Calculated properties

* initially clean (10-10) surface of GaN after 1.0 N per nm² have each been replaced by 3 F, removal of one surface atom as GaF3(g), 0.99 nm² cell: r2SCAN+rVV10 (remark: not checked against measurements; an upper bound) energy of removal at the most favourable site found, using surface ligands where any are needed 6.60 eV
* amorphous In-Zn oxide (In:Zn = 2:1), In atom (bonded to 5 O; 2.55 Å from the defect) at interstitial H (charge +1; as a hydroxyl; nearest metals Zn at 2.5 Å, In at 2.6 Å, In at 2.6 Å, Zn at 2.7 Å and In at 2.8 Å): r²SCAN (remark: such values missed their lab check, which had only other elements; a learned potential made the glass) C_Q(¹¹⁵In) -145 MHz, asymmetry parameter of the nuclear quadrupole interaction 0.71
* atomic I adsorbed on Rh(111) precovered with 1.9 (MeCp) per nm², 1.57 nm² cell: rev-vdW-DF2 (remark: this method missed its lab check on clean surfaces; the clean surface's cell may differ in width) change in adsorption energy relative to the clean surface (positive = weaker binding) 0.05 eV
* NbN (P-6m2), Bi on N's site, rich limits set by the pure elements or spontaneous vacancies, ignoring other compounds: PBEsol on r2SCAN geometries (remark: not checked against measurements) Bi impurity formation energy in the Nb-rich limit, referenced to bulk Bi 9.86 eV, Bi impurity formation energy in the N-rich limit, referenced to bulk Bi 12.52 eV
* bare Mo(110), band of the Co-C stretch of CH bonded to two C and Co (one mode per cell) at the reacting site after the step CoCp(CO)2 → Co(C5H5)(CO)* + CO*, 1.1 nm² cell: r2SCAN+rVV10 (remark: not checked against measurements; the product may have lower forms) IIR per cell (E ⊥ surface) 0.4 km/mol
* HfO2 (orthorhombic, Pca21, polar) with 1.56% of the anions replaced by S, stress-free, Hf32O63S cell, uniform polarization reversal with oxygen crossing the cation planes, through Pbcm: LDA (remark: not checked against measurements) polarization switching barrier 147.3 meV per formula unit, E_reversed − E_initial (dopants fixed in place) 0.1 meV per formula unit, half the switched polarization along c 64.6 μC cm⁻²
* ordered GeSe0.25S0.75 (P-1), Bi-for-Se substitution, an ordered alloy: r2SCAN+rVV10 closest bismuth–germanium distance, charge state 0 2.75 Å, Bi off-site displacement, q = 0 0.04 Å, closest bismuth–germanium distance, charge state -1 2.74 Å, Bi off-site displacement, q = -1 0.24 Å
* Ti5Si3 (P63/mcm), dissolved In, rich limits set by the pure elements or spontaneous vacancies, ignoring other compounds: optB86b-vdW on r2SCAN geometries (remark: the same calculation in r2SCAN missed its lab check; this route is in doubt) Ti-rich equilibrium activation enthalpy of diffusion via V_Ti, with its most stable site as the zero of energy 6.81 eV, activation energy for Ti-vacancy-mediated diffusion at equilibrium under Si-rich conditions, referenced to the most stable site 3.93 eV
* HfO2/SiO2/Si(110), Hf atom (bonded to 5 O at 2.04 to 2.14 Å and 1 Hf at 3.39 Å; 2.1 Å from the defect's centre; 3.3 Å into the amorphous HfO2 from the SiO2/HfO2 interface nearest the channel's upper face) at an O vacancy (charge 0; 3.5 Å into the amorphous HfO2 from the SiO2/HfO2 interface nearest the channel's upper face) in a stack: HSE06 (remark: one small model of the interface) q_IAO(Hf) in the ground state 1.25 e
* zinc-blende InP (F-43m), Bi on In's site, net spin 1 μB at charge +1 and 0 μB at charge 0: DD-r2SCAN mass-weighted displacement ΔQ between charge states +1 and 0 1.46 amu^½ Å, maximum atomic displacement between charge states +1 and 0 0.06 Å
* N2 on CH2CHCHCH2-precovered Ru(0001) (2.0 CH2CHCHCH2/nm²), 1.02 nm² cell: RPBE//rev-vdW-DF2 (remark: the same calculation in rev-vdW-DF2 missed its lab check on clean surfaces) Ead (negative = bound) -0.34 eV, change in adsorption energy relative to the clean surface (positive = weaker binding) -0.03 eV
* GeS2 (amorphous), one H2O molecule, at one cell's bottleneck, centred 2.97 Å from the nearest atom of the undisturbed glass, closest contact H to S 2.76 Å, at the transition state: r2SCAN+rVV10 (remark: a learned potential made the glass; what the saddle joins is unconfirmed; the top is approximate, as no saddle converged) molecular Bader charge -0.01 e, maximum bond length in the molecule 0.968 Å, maximum host-atom displacement 0.26 Å, glass-network distortion energy ΔE_dist 0.05 eV
* amorphous Ga-Zn oxide (Ga:Zn = 1:2), Zn atom (bonded to 4 O; 2.45 Å from the defect) at interstitial H (charge -1; as a hydroxyl; nearest metals Ga at 2.3 Å, Zn at 2.4 Å, Ga at 2.6 Å, Ga at 2.7 Å and Zn at 2.8 Å): LAK on r2SCAN geometries (remark: such values missed their lab check; a learned potential made the glass; it may ionize in a larger cell; metals trap two of the electrons, and in HSE06 such forms are almost never as stable as charge +1) QCC C_Q for Zn-67 -22.3 MHz
* Rh at one outermost-plane Si site of the Si-terminated C49-TiSi2(021) slab, axes a < c < b, Rh relaxes off the site: r2SCAN+rVV10 on rescaled rev-vdW-DF2 geometries (remark: the same calculation in rev-vdW-DF2 missed its lab check on pure metals; the real surface would probably be partly covered by its own adatoms; not fully relaxed) substitution energy E_sub (Rh on the Si site, elemental solid reference states) 0.23 eV, segregation energy E_seg with respect to the same type of site at a depth of 5.4 Å (negative if this site is favoured) -0.40 eV
* ZnInGaO4 (R3m), Be-for-Ga substitution, ordered model, charge +1: PBEsol 5th shortest Be–O interatomic distance 2.43 Å, Be–O stretching force constant for the 5th nearest O atom 0.7 eV/Å²
* adlayer of atomic Ni on Ni/Si-terminated NiSi(010) (axes b < a < c), 1.16 nm² cell: optB88-vdW//rev-vdW-DF2 (remark: not checked against measurements; the surface itself rearranges; at best metastable in rev-vdW-DF2; lies above a mixture of thinner and denser layers in rev-vdW-DF2) average formation energy per adsorbate at a coverage of 10.4 nm⁻², relative to bulk Ni -0.15 eV